Q: What does PBEsol give for tetragonal NaVO2S in P4/mmm (lattice fixed to that of NaTaO2S)?
A: The mean distance to the nearest neighbour is 2.224 Å and the mean distance from the V site to its 4 nearest neighbours is 1.958 Å.

Q: What does LDA give for orthorhombic PbSi2CGe2 in Imm2?
A: The volume is 19.3 Å³ per atom.

Task: estimate the PBE result for rhombohedral MgZnSn2O6 in R3.
Answer: mean electron effective mass 0.22 electron masses

Task: estimate the PBE+U result for Eu3Ni6Al2 in Im-3m.
Answer: lattice constant a 9.117 Å